With PBEsol on HSE06 geometries, we obtain for a complex of a titanium-for-hafnium substitution and lithium at an interstitial site (Ti$_{\mathrm{Hf}}$–Li$_{\mathrm{i}}$) in m-hafnium dioxide (charge -1, spin 1, about C1 symmetry, nucleus: O with 1 Li at 2.14 Å, 3 Hf at 2.16 to 2.22 Å and 1 Ti at 2.29 Å, 2.29 Å from the atom with the most spin) a ¹⁷O A$_{iso}$ of 1.53 MHz, a ¹⁷O dipolar hyperfine coupling T (A∥ = a$_{iso}$ + 2T) of -0.93 MHz, a C$_Q$(¹⁷O) of 0.70 MHz and an atomic spin population (Voronoi partitioning) of 0.031 electrons.

Calculations on Ge on Zr's site next to Ti on Zr's site in monoclinic ZrO2 (P21/c) (charge +1, spin 1/2, about C1 symmetry, nucleus: O with 1 Ti at 2.02 Å, 2 Zr at 2.23 to 2.35 Å and 1 O at 2.30 Å, with the most spin) with r2SCAN on HSE06 geometries (remark: a lower, rearranged state exists; in a test radical the isotropic part was over 25% off the all-electron value) yield a ¹⁷O A$_{iso}$ of -96.1 MHz and a ¹⁷O dipolar hyperfine coupling T (A∥ = a$_{iso}$ + 2T) of -103 MHz.

With PBEsol on HSE06 geometries, we obtain for Mg on Ga's site next to interstitial Ga in beta-Ga2O3 (C2/m) (charge +1, spin 1/2, on the Ga site with 6 O at a mean 2.00 Å, about C1 symmetry, nucleus: O with 4 Ga at 1.90 to 2.11 Å, 1.91 Å from the atom with the most spin) (remark: this charge is never the stable one) a ¹⁷O A$_{iso}$ of -76.8 MHz, a ¹⁷O dipolar hyperfine coupling T (A∥ = a$_{iso}$ + 2T) of -7.93 MHz, a C$_Q$(¹⁷O) of 2.00 MHz and an atomic spin population (Voronoi partitioning) of 0.059 electrons.

Calculations on Ti on Hf's site in HfSiO4 (I41/amd) (charge -2, spin 1, about Cs symmetry, nucleus: O with 1 Si at 1.60 Å, 1 Hf at 2.15 Å and 1 Ti at 2.19 Å, 2.19 Å from the atom with the most spin, mean of 2 alike) with DD-PBE0 on HSE06 geometries yield a ¹⁷O A$_{iso}$ of 1.51 MHz, a ¹⁷O dipolar hyperfine coupling T (A∥ = a$_{iso}$ + 2T) of 0.46 MHz, a C$_Q$(¹⁷O) of -2.82 MHz and an atomic spin population (Voronoi partitioning) of 0.025 electrons.

Calculations on a complex of a magnesium-for-aluminum substitution and hydrogen at an interstitial site (Mg$_{\mathrm{Al}}$–H$_{\mathrm{i}}$) in θ-aluminium oxide (C2/m) (charge -1, spin 1/2, on the Al site with 6 O at a mean 1.93 Å, about C1 symmetry, nucleus: O with 3 Al at 1.79 to 1.95 Å and 1 Mg at 2.07 Å, 2.3 Å from the atom with the most spin) with PBEsol on HSE06 geometries (remark: this charge is never the stable one) yield a ¹⁷O A$_{iso}$ of -30.7 MHz, a ¹⁷O dipolar hyperfine coupling T (A∥ = a$_{iso}$ + 2T) of -5.63 MHz, a C$_Q$(¹⁷O) of 2.23 MHz and an atomic spin population (Voronoi partitioning) of 0.035 electrons.

With HSE06, we obtain for N on O's site next to a vacancy of O in MgO (Fm-3m) (charge 0, spin 1/2, about C2v symmetry, nucleus: O with 6 Mg at 2.08 to 2.14 Å, 2.08 Å from the atom with the most spin, mean of 2 alike) a ¹⁷O A$_{iso}$ of -14.6 MHz, a ¹⁷O dipolar hyperfine coupling T (A∥ = a$_{iso}$ + 2T) of -2.79 MHz, a C$_Q$(¹⁷O) of -0.56 MHz, a η of 0.72, an atomic spin population (Voronoi partitioning) of 0.018 electrons and a site-projected net spin of s character (PAW sphere) of 0.002 electrons.

Calculations on an osmium-for-zinc substitution (Os$_{\mathrm{Zn}}$) in zincite (zinc monoxide) (charge +1, spin 3/2, about Cs symmetry, nucleus: O with 3 Zn at 1.95 to 1.97 Å and 1 Os at 2.25 Å, 2.25 Å from the atom with the most spin) with r2SCAN on HSE06 geometries (remark: the ground state is unsure; in a test radical the isotropic part was over 25% off the all-electron value) yield a ¹⁷O A$_{iso}$ of -46.2 MHz and a ¹⁷O dipolar hyperfine coupling T (A∥ = a$_{iso}$ + 2T) of -5.11 MHz.

With PBEsol on HSE06 geometries, we obtain for an iron-for-lanthanum substitution (Fe$_{\mathrm{La}}$) in hexagonal lanthanum(III) oxide (P-3m1) (charge 0, spin 5/2, about C3v symmetry, nucleus: O with 1 Fe at 1.90 Å and 3 La at 2.51 to 2.59 Å, 1.9 Å from the atom with the most spin, mean of 3 alike) a ¹⁷O A$_{iso}$ of -7.30 MHz, a ¹⁷O dipolar hyperfine coupling T (A∥ = a$_{iso}$ + 2T) of -0.98 MHz, a C$_Q$(¹⁷O) of -1.62 MHz and an atomic spin population (Voronoi partitioning) of 0.238 electrons.

Calculations on a complex of a magnesium-for-indium substitution and a silicon-for-indium substitution (Mg$_{\mathrm{In}}$–Si$_{\mathrm{In}}$) in bixbyite indium sesquioxide (Ia-3) (charge +1, spin 1/2, on the In site with 6 O at a mean 2.18 Å and the In site with 6 O at a mean 2.19 Å, about C1 symmetry, nucleus: O with 1 Si at 1.68 Å and 1 In at 2.34 Å, 2.62 Å from the atom with the most spin) with DD-PBE0 on HSE06 geometries (remark: a lower, rearranged state exists) yield a ¹⁷O A$_{iso}$ of -5.88 MHz, a ¹⁷O dipolar hyperfine coupling T (A∥ = a$_{iso}$ + 2T) of -11.5 MHz, a C$_Q$(¹⁷O) of -4.14 MHz and an atomic spin population (Voronoi partitioning) of 0.063 electrons.

With HSE06, we obtain for N on O's site next to interstitial Na in alpha-quartz SiO2 (P3221) (charge +1, spin 1/2, about C1 symmetry, nucleus: O with 2 Si at 1.61 Å, 2.67 Å from the atom with the most spin) a ¹⁷O A$_{iso}$ of -11.4 MHz, a ¹⁷O dipolar hyperfine coupling T (A∥ = a$_{iso}$ + 2T) of -4.48 MHz, a C$_Q$(¹⁷O) of -5.28 MHz, a η of 0.17, an atomic spin population (Voronoi partitioning) of 0.024 electrons and a site-projected net spin of s character (PAW sphere) of 0.002 electrons.

With r2SCAN on HSE06 geometries, we obtain for a complex of a calcium-for-yttrium substitution and an oxygen vacancy (Ca$_{\mathrm{Y}}$–V$_{\mathrm{O}}$) in bixbyite yttrium(III) oxide (charge 0, spin 1/2, on the Y site with 6 O at a mean 2.28 Å, about C1 symmetry, nucleus: O with 4 Y at 2.22 to 2.36 Å, 2.22 Å from the atom with the most spin) (remark: in a test radical the isotropic part was over 25% off the all-electron value) a ¹⁷O A$_{iso}$ of -13.4 MHz and a ¹⁷O dipolar hyperfine coupling T (A∥ = a$_{iso}$ + 2T) of -3.34 MHz.

With HSE06, we obtain for a complex of an aluminum-for-titanium substitution and hydrogen at an interstitial site (Al$_{\mathrm{Ti}}$–H$_{\mathrm{i}}$) in tetragonal strontium titanium oxide (charge +1, spin 1/2, about C1 symmetry, nucleus: O with 2 Ti at 1.93 to 2.00 Å and 2 Sr at 2.65 to 2.66 Å, 2.8 Å from the atom with the most spin) (remark: some of the distortion may be the host's own) a ¹⁷O A$_{iso}$ of -7.05 MHz, a ¹⁷O dipolar hyperfine coupling T (A∥ = a$_{iso}$ + 2T) of -5.99 MHz, a C$_Q$(¹⁷O) of -1.35 MHz, a η of 0.61, an atomic spin population (Voronoi partitioning) of 0.034 electrons and a site-projected net spin of s character (PAW sphere) of 0.001 electrons.